First-principles data

DFT-r2SCAN run on amorphous oxide of In and Ga in the atomic ratio 1:2, In atom (bonded to 5 O; 3.08 Å from the defect) at an O vacancy holding one H (charge -1; as H on metal; the missing O was bonded to 3 Ga; nearest metals Ga at 1.6 Å, Ga at 2.1 Å, Ga at 2.9 Å, In at 3.1 Å and In at 3.4 Å) (remark: not checked against measurements; a learned potential made the glass; metals trap two of the electrons, and in HSE06 such forms are almost never as stable as charge +1; includes a lasting rearrangement of the glass; without the cell's charged background, about 0.2 eV higher per unit of positive charge; with the core hole its sign may differ) finished: initial-state In 1s core-level shift (CLS) from the mean In binding energy in the defect-free film = -0.01 eV, ΔEB(In 1s, initial state) with respect to the same site in the defect-free cell = 0.04 eV
DFT-r2SCAN run on amorphous In-Ga-Zn oxide (In:Ga:Zn = 2:1:3), In atom (with a share of the trapped electrons; neighbours O at 2.12, 2.28, 2.34, 2.38 and 2.43 Å; nearest metal Zn at 2.77 Å; 2.74 Å from the defect) at interstitial H (charge -1; as a hydroxyl; nearest metals Zn at 2.5 Å, In at 2.5 Å, Zn at 2.5 Å, Zn at 2.6 Å and In at 2.7 Å) (remark: not checked against measurements; a learned potential made the glass; it may ionize in a larger cell; metals trap two of the electrons, and in HSE06 such forms are almost never as stable as charge +1; without the cell's charged background, about 0.2 eV higher per unit of positive charge; with the core hole its sign may differ) finished: initial-state In 1s core-level shift (CLS) from the mean In binding energy in the defect-free film = 0.00 eV, ΔEB(In 1s, initial state) with respect to the same site in the defect-free cell = 0.18 eV
DFT-r2SCAN run on amorphous In-Ga-Zn oxide (In:Ga:Zn = 3:2:1), In atom (bonded to 6 O; 3.85 Å from the defect) at an O vacancy holding one H (charge -1; as H on metal; the missing O was bonded to 1 In, 1 Ga and 1 Zn; nearest metals In at 1.9 Å, Ga at 2.0 Å, Zn at 2.4 Å, In at 2.5 Å and Ga at 3.0 Å) (remark: not checked against measurements; a learned potential made the glass; it may ionize in a larger cell; metals trap two of the electrons, and in HSE06 such forms are almost never as stable as charge +1; includes a lasting rearrangement of the glass; without the cell's charged background, about 0.2 eV higher per unit of positive charge; with the core hole its sign may differ) finished: initial-state In 1s core-level shift (CLS) from the mean In binding energy in the defect-free film = 0.15 eV, ΔEB(In 1s, initial state) with respect to the same site in the defect-free cell = 0.14 eV
DFT-r2SCAN run on amorphous oxide of In and Ga in the atomic ratio 1:1, In atom (bonded to 5 O; 3.40 Å from the defect) at an O vacancy (charge 0; the missing O was bonded to 2 In and 2 Ga; nearest metals In at 2.0 Å, Ga at 2.0 Å, Ga at 2.4 Å, In at 2.9 Å and In at 3.4 Å) (remark: not checked against measurements; a learned potential made the glass; with the core hole its sign may differ) finished: initial-state In 1s core-level shift (CLS) from the mean In binding energy in the defect-free film = 0.17 eV, ΔEB(In 1s, initial state) with respect to the same site in the defect-free cell = 0.01 eV
DFT-r2SCAN run on a-In–Ga–Zn–O with cation ratio In:Ga:Zn = 3:1:2, In atom (bonded to 6 O; 3.53 Å from the defect) at an O vacancy with one H 2.8 Å away (charge -1; as H on metal; the missing O was bonded to 1 In, 1 Ga and 2 Zn; the metals nearest to the vacant site are Ga at 1.5 Å, In at 1.8 Å, Zn at 2.7 Å, Zn at 2.9 Å and Zn at 3.0 Å) (remark: not checked against measurements; a learned potential made the glass; it may ionize in a larger cell; metals trap two of the electrons, and in HSE06 such forms are almost never as stable as charge +1; without the cell's charged background, about 0.2 eV higher per unit of positive charge; with the core hole its sign may differ) finished: initial-state In 1s core-level shift (CLS) from the mean In binding energy in the defect-free film = -0.02 eV, ΔEB(In 1s, initial state) with respect to the same site in the defect-free cell = 0.03 eV
DFT-r2SCAN run on amorphous In-Zn oxide (In:Zn = 1:2), In atom (bonded to 6 O; 3.61 Å from the defect) at an O vacancy (charge +2; the missing O was bonded to 1 In and 3 Zn; nearest metals Zn at 1.6 Å, Zn at 2.2 Å, Zn at 2.2 Å, In at 3.2 Å and In at 3.3 Å) (remark: not checked against measurements; a learned potential made the glass; includes a lasting rearrangement of the glass; without the cell's charged background, about 0.2 eV higher per unit of positive charge; with the core hole its sign may differ) finished: initial-state In 1s core-level shift (CLS) from the mean In binding energy in the defect-free film = -0.26 eV, ΔEB(In 1s, initial state) with respect to the same site in the defect-free cell = -0.06 eV
DFT-r2SCAN run on amorphous oxide of In and Zn in the atomic ratio 2:1, In atom (bonded to 6 O; 3.74 Å from the defect) at two interstitial H from a split H2 (charge 0; as one H on metal and a hydroxyl; the metals nearest to either H are Zn at 1.6 Å, Zn at 2.4 Å, In at 2.5 Å, Zn at 2.6 Å and In at 2.7 Å) (remark: not checked against measurements; a learned potential made the glass; with the core hole its sign may differ) finished: initial-state In 1s core-level shift (CLS) from the mean In binding energy in the defect-free film = -0.32 eV, ΔEB(In 1s, initial state) with respect to the same site in the defect-free cell = -0.08 eV
DFT-r2SCAN run on amorphous In-Ga-Zn oxide (In:Ga:Zn = 4:2:3), In atom (bonded to 6 O; 3.79 Å from the defect) at an O vacancy holding one H (charge -1; as H on metal; the missing O was bonded to 1 In, 1 Ga and 2 Zn; nearest metals Zn at 1.6 Å, Ga at 1.7 Å, Zn at 2.0 Å, In at 2.6 Å and Zn at 3.2 Å) (remark: not checked against measurements; a learned potential made the glass; it may ionize in a larger cell; metals trap two of the electrons, and in HSE06 such forms are almost never as stable as charge +1; without the cell's charged background, about 0.2 eV higher per unit of positive charge; with the core hole its sign may differ) finished: initial-state In 1s core-level shift (CLS) from the mean In binding energy in the defect-free film = -0.10 eV, ΔEB(In 1s, initial state) with respect to the same site in the defect-free cell = 0.09 eV
DFT-r2SCAN run on amorphous oxide of In and Ga in the atomic ratio 3:1, In atom (bonded to 6 O; to 5 O without the defect; 2.40 Å from the defect) at interstitial H (charge -1; as a hydroxyl; nearest metals Ga at 2.4 Å, In at 2.4 Å, In at 2.5 Å, In at 2.7 Å and In at 3.5 Å) (remark: not checked against measurements; a learned potential made the glass; metals trap two of the electrons, and in HSE06 such forms are almost never as stable as charge +1; includes a lasting rearrangement of the glass; without the cell's charged background, about 0.2 eV higher per unit of positive charge; with the core hole its sign may differ) finished: initial-state In 1s core-level shift (CLS) from the mean In binding energy in the defect-free film = -0.16 eV, ΔEB(In 1s, initial state) with respect to the same site in the defect-free cell = -0.44 eV
DFT-r2SCAN run on a-In–Ga–Zn–O with cation ratio In:Ga:Zn = 2:1:1, In atom (bonded to 5 O; to 6 O without the defect; 2.13 Å from the defect) at an O vacancy with one H 2.6 Å away (charge -1; as H on metal; the missing O was bonded to 2 In and 2 Zn; the metals nearest to the vacant site are Zn at 1.6 Å, In at 1.9 Å, In at 2.1 Å, Zn at 2.5 Å and Zn at 3.5 Å) (remark: not checked against measurements; a learned potential made the glass; metals trap two of the electrons, and in HSE06 such forms are almost never as stable as charge +1; without the cell's charged background, about 0.2 eV higher per unit of positive charge; with the core hole its sign may differ) finished: initial-state In 1s core-level shift (CLS) from the mean In binding energy in the defect-free film = 0.63 eV, ΔEB(In 1s, initial state) with respect to the same site in the defect-free cell = 0.55 eV
DFT-r2SCAN run on amorphous In-Ga-Zn oxide (In:Ga:Zn = 4:1:1), In atom (bonded to 5 O; to 6 O without the defect; 4.00 Å from the defect) at an O vacancy (charge 0; the missing O was bonded to 2 In, 1 Ga and 1 Zn; nearest metals Zn at 1.7 Å, Ga at 2.0 Å, In at 2.4 Å, In at 2.6 Å and Ga at 3.2 Å) (remark: not checked against measurements; a learned potential made the glass; with the core hole its sign may differ) finished: initial-state In 1s core-level shift (CLS) from the mean In binding energy in the defect-free film = 0.80 eV, ΔEB(In 1s, initial state) with respect to the same site in the defect-free cell = 0.29 eV
DFT-r2SCAN run on amorphous In-Zn oxide (In:Zn = 1:5), In atom (bonded to 4 O; to 5 O without the defect; 2.42 Å from the defect) at an O vacancy with one H 2.3 Å away (charge -1; as H on metal; the missing O was bonded to 1 In and 4 Zn; the metals nearest to the vacant site are Zn at 1.5 Å, Zn at 1.7 Å, Zn at 2.0 Å, Zn at 2.4 Å and In at 2.4 Å) (remark: not checked against measurements; a learned potential made the glass; it may ionize in a larger cell; metals trap two of the electrons, and in HSE06 such forms are almost never as stable as charge +1; without the cell's charged background, about 0.2 eV higher per unit of positive charge; with the core hole its sign may differ) finished: initial-state In 1s core-level shift (CLS) from the mean In binding energy in the defect-free film = 0.42 eV, ΔEB(In 1s, initial state) with respect to the same site in the defect-free cell = 0.05 eV
DFT-r2SCAN run on amorphous oxide of In and Ga in the atomic ratio 2:1, In atom (bonded to 5 O; 3.71 Å from the defect) at an O vacancy (charge +2; the missing O was bonded to 1 In and 2 Ga; nearest metals Ga at 2.1 Å, Ga at 2.2 Å, In at 2.3 Å, Ga at 3.2 Å and In at 3.5 Å) (remark: not checked against measurements; a learned potential made the glass; without the cell's charged background, about 0.2 eV higher per unit of positive charge; with the core hole its sign may differ) finished: initial-state In 1s core-level shift (CLS) from the mean In binding energy in the defect-free film = 0.47 eV, ΔEB(In 1s, initial state) with respect to the same site in the defect-free cell = 0.09 eV
DFT-r2SCAN run on amorphous In2O3, In atom (bonded to 6 O; 2.81 Å from the defect) at an O vacancy holding two H (charge +2; as one H on metal and a hydroxyl; the missing O was bonded to 4 In; nearest metals In at 2.0 Å, In at 2.3 Å, In at 2.4 Å, In at 2.9 Å and In at 4.0 Å) (remark: not checked against measurements; a learned potential made the glass; without the cell's charged background, about 0.2 eV higher per unit of positive charge; with the core hole its sign may differ) finished: initial-state In 1s core-level shift (CLS) from the mean In binding energy in the defect-free film = -0.36 eV, ΔEB(In 1s, initial state) with respect to the same site in the defect-free cell = 0.04 eV
DFT-r2SCAN run on a-In–Ga–Zn–O with cation ratio In:Ga:Zn = 5:1:6, In atom (bonded to 5 O and 1 H; to 5 O without the defect; 1.86 Å from the defect) at an O vacancy holding two H (charge 0; as two H on metals; the missing O was bonded to 4 Zn; nearest metals Zn at 1.9 Å, Zn at 1.9 Å, Zn at 1.9 Å, Zn at 2.2 Å and Ga at 3.5 Å) (remark: not checked against measurements; a learned potential made the glass; with the core hole its sign may differ) finished: initial-state In 1s core-level shift (CLS) from the mean In binding energy in the defect-free film = 0.11 eV, ΔEB(In 1s, initial state) with respect to the same site in the defect-free cell = -0.31 eV
DFT-r2SCAN run on amorphous In-Ga oxide (In:Ga = 1:5), In atom (bonded to 5 O and 1 H; to 5 O without the defect; 1.99 Å from the defect) at an O vacancy holding two H (charge 0; as two H on metals; the missing O was bonded to 1 In and 2 Ga; nearest metals Ga at 2.0 Å, In at 2.0 Å, Ga at 2.4 Å, Ga at 3.0 Å and Ga at 3.2 Å) (remark: not checked against measurements; a learned potential made the glass; with the core hole its sign may differ) finished: initial-state In 1s core-level shift (CLS) from the mean In binding energy in the defect-free film = 0.65 eV, ΔEB(In 1s, initial state) with respect to the same site in the defect-free cell = 0.40 eV
DFT-r2SCAN run on a-In–Ga–Zn–O with cation ratio In:Ga:Zn = 1:4:1, In atom (bonded to 6 O; 3.63 Å from the defect) at an O vacancy (charge 0; the missing O was bonded to 3 In and 1 Ga; nearest metals Ga at 1.6 Å, In at 1.8 Å, In at 2.6 Å, In at 2.7 Å and Ga at 3.2 Å) (remark: not checked against measurements; a learned potential made the glass; with the core hole its sign may differ) finished: initial-state In 1s core-level shift (CLS) from the mean In binding energy in the defect-free film = 0.44 eV, ΔEB(In 1s, initial state) with respect to the same site in the defect-free cell = 0.05 eV
DFT-r2SCAN run on a-In–Ga–Zn–O with cation ratio In:Ga:Zn = 5:1:3, In atom (bonded to 5 O; 2.58 Å from the defect) at interstitial H (charge +1; as a hydroxyl; nearest metals In at 2.6 Å, In at 2.6 Å, In at 2.7 Å, In at 2.7 Å and In at 2.8 Å) (remark: not checked against measurements; a learned potential made the glass; without the cell's charged background, about 0.2 eV higher per unit of positive charge; with the core hole its sign may differ) finished: initial-state In 1s core-level shift (CLS) from the mean In binding energy in the defect-free film = 0.47 eV, ΔEB(In 1s, initial state) with respect to the same site in the defect-free cell = 0.09 eV
DFT-r2SCAN run on amorphous InGaZnO4 generated with a cooling rate of 3 K/ps, In atom (bonded to 4 O and 1 H; to 5 O without the defect; 1.94 Å from the defect) at interstitial H (charge -1; as H on metal; nearest metals Ga at 1.8 Å, In at 1.9 Å, Ga at 2.6 Å, In at 2.8 Å and Zn at 3.5 Å) (remark: not checked against measurements; a learned potential made the glass; usually not the lowest form at this charge; includes a lasting rearrangement of the glass; without the cell's charged background, about 0.2 eV higher per unit of positive charge; with the core hole its sign may differ) finished: initial-state In 1s core-level shift (CLS) from the mean In binding energy in the defect-free film = 0.05 eV, ΔEB(In 1s, initial state) with respect to the same site in the defect-free cell = 0.07 eV
DFT-r2SCAN run on amorphous In-Zn oxide (In:Zn = 5:1), In atom (bonded to 5 O; 2.86 Å from the defect) at interstitial H (charge -1; as H on metal; nearest metals In at 1.9 Å, In at 2.0 Å, In at 2.9 Å, Zn at 3.1 Å and Zn at 3.4 Å) (remark: not checked against measurements; a learned potential made the glass; usually not the lowest form at this charge; without the cell's charged background, about 0.2 eV higher per unit of positive charge; with the core hole its sign may differ) finished: initial-state In 1s core-level shift (CLS) from the mean In binding energy in the defect-free film = 0.50 eV, ΔEB(In 1s, initial state) with respect to the same site in the defect-free cell = -0.05 eV